Computed values

Pd2Cu3 (space group P4/m) was studied in r²SCAN, where its shear modulus equals 52 GPa and its Young's modulus equals 142 GPa.